hexagonal LaPd3Zn2 (space group P6/mmm); DFT-r2SCAN (remark: metallic, and in good metals electrons carry most of the heat); Pugh's ratio B/G: 2.37; longitudinal sound velocity vL: 4.58 km s⁻¹; transverse elastic wave velocity vt: 2.38 km s⁻¹; average sound velocity: 2.66 km s⁻¹; Debye characteristic temperature: 303 K; minimum lattice thermal conductivity κ_min: 0.76 W/mK
tetragonal Zr5MoRh4 (space group P4/mmm); DFT-r2SCAN; reflectance at a wavelength of 450 nm: 46 %; reflectance at a wavelength of 550 nm: 49 %; reflectance at a wavelength of 633 nm: 56 %; reflectance at a wavelength of 650 nm: 57 %
monoclinic Ca2Pt6Si (space group C2/m); DFT-r2SCAN; enthalpy of formation: -0.9 eV/atom
monoclinic Zr8ZnSn2 (space group C2/m); DFT-r2SCAN; net spin magnetic moment including spin–orbit interaction: 1.05 μB per formula unit
CuFeCl4 (space group P-42c); r2SCAN+U+rVV10; energy above hull (E_hull): 72 meV per atom; mass per unit volume: 3.08 g/cm^3
tetragonal NpFe4Al8 (space group I4/mmm); DFT-r2SCAN; CIE L*: 78; colour parameter a*: 1; CIELAB b* (+ yellow, − blue): 3; C* (CIELAB color): 3
NiPdP (space group P4/nmm); DFT-r2SCAN; real part of the dielectric function at 633 nm: 0.98; imaginary part of the relative permittivity at 633 nm: 9.4
trigonal BaZn2F6 (space group P-31m); DFT-r2SCAN; average atomic basin volume of barium from Bader analysis: 26.1 Å^3; average atomic basin volume of zinc from Bader analysis: 8.6 Å^3; average atomic basin volume of fluorine from Bader analysis: 15.7 Å^3
orthorhombic VMo2Ir3 (space group Pmmm); DFT-r2SCAN; average atomic basin volume of vanadium from Bader analysis: 9.4 Å^3; average atomic basin volume of molybdenum from Bader analysis: 12.6 Å^3; average atomic basin volume of iridium from Bader analysis: 17.3 Å^3
tetragonal La2Zn7Sn (space group P-4m2); DFT-r2SCAN; imaginary dielectric function ε2 (interband only) at 0.5 eV: 72; imaginary dielectric function ε2 (interband only) at 0.75 eV: 38; imaginary dielectric function ε2 (interband only) at 1 eV: 25; imaginary dielectric function ε2 (interband only) at 1.25 eV: 21; imaginary dielectric function ε2 (interband only) at 1.5 eV: 23; imaginary dielectric function ε2 (interband only) at 2 eV: 21
triclinic TlCdCo2Br8 (space group P-1); DFT-HSE06; computed band-gap energy: 0.5 eV
tetragonal SrAu2GaAl (space group P4/nmm); DFT-r2SCAN; unscreened intraband plasma energy: 5.08 eV; lowest bare plasma energy over all polarisations: 3.76 eV; lowest bulk plasmon energy: 9.09 eV; plasmonic quality factor −ε1/ε2 at 633 nm: 0.44; solar absorptance αs (opaque): 32 %; light transmittance τv of a 10 nm layer: 25 %
tetragonal RuCu2Zn5 (space group I4/mmm); DFT-r2SCAN; occupation n_4d per Ru atom: 8.1; band center ε_4d − EF of occupied Ru states: -2.12 eV; occupation n_3d per Cu atom: 9.8; band center ε_3d − EF of occupied Cu states: -3.45 eV; occupation n_3d per Zn atom: 10; band center ε_3d − EF of occupied Zn states: -7.72 eV
tetragonal LaZn2Ge2 (space group P4/nmm); DFT-r2SCAN; principal component of the electric field gradient at the lanthanum site: 2.33 ×10²¹ V/m²; EFG asymmetry parameter η at the La site: 0.00; magnitude of the La quadrupole coupling constant: 11.6 MHz; max. NQR freq. (La): 2.49 MHz
KSr2PuO6 (space group P21/c); r2SCAN shifted to the HSE06 gap; threshold energy for direct absorption of 1 per micrometer: 3.54 eV; computed optical absorption onset relative to Eg: 0.13 eV; threshold energy for direct absorption of 10 per micrometer: 3.64 eV; direct absorption coefficient at 589 nm: 0.00 per μm; limiting efficiency of a 0.5-micrometre-thick solar cell based on the direct absorption spectrum: 1.1 %
orthorhombic GdBiF6 (space group Amm2); r2SCAN shifted to the HSE06 gap; static refractive index n(0): 1.73; high-frequency dielectric constant: 3.01; n(589 nm): 1.75; birefringence in the long-wavelength limit: 0.042; refractive-index anisotropy at 589 nm: 0.042; νd: 55
hexagonal Sc3PdAl3Si2 (space group P-62m); DFT-r2SCAN; principal component of the electric field gradient at the scandium site: -0.47 ×10²¹ V/m²; EFG asymmetry parameter η at the Sc site: 0.95; magnitude of the Sc quadrupole coupling constant: 2.52 MHz; max. NQR freq. (Sc): 0.487 MHz; principal component of the electric field gradient at the aluminum site: -1.39 ×10²¹ V/m²; EFG asymmetry parameter η at the Al site: 0.41
tetragonal BaSr4In (space group P4/mmm); DFT-r2SCAN; net magnetization: 0.0 μB per atom
monoclinic C6H24I2N4O2 (space group P2_1/c); r2SCAN+rVV10; principal component of the electric field gradient at the oxygen site: -12.9 ×10²¹ V/m²; EFG asymmetry parameter η at the O site: 0.87; magnitude of the O quadrupole coupling constant: 7.98 MHz; max. NQR freq. (O): 2.16 MHz; principal component of the electric field gradient at the iodine site: -9.31 ×10²¹ V/m²; EFG asymmetry parameter η at the I site: 0.56
triclinic ZnIn2Se2S2 (space group P1); DFT-HSE06; computed lowest direct bandgap: 2.18 eV; computed band gap with SOC: 2.14 eV
tetragonal La2GaSb4 (space group P-4m2); r2SCAN+rVV10; 400–700 nm absorption cross section per volume of a sphere in water in the small-particle limit: 12 μm²/μm³; 700–1350 nm absorption cross section per volume of a sphere in water in the small-particle limit: 6.8 μm²/μm³
MnGeTeO6 (space group P312); r2SCAN+U; occupation n_5s per Te atom: 0.7; occupied Te 5s band center relative to the valence band maximum: -10.47 eV; occupation n_5p per Te atom: 1.3; occupied Te 5p band center relative to the valence band maximum: -6.22 eV; occupation n_2p per O atom: 5.0; occupied O 2p band center relative to the valence band maximum: -3.50 eV
orthorhombic RbPbBi (space group Imm2); r2SCAN+rVV10; spectral width of the hyperbolic regime: 0.45 eV; average interband contribution to Im(ε) in the 800–2500 nm range: 30
tetragonal AlTiTaO6 (space group P4_2nm); DFT-r2SCAN; energy separation between the two highest valence bands: 0.31 eV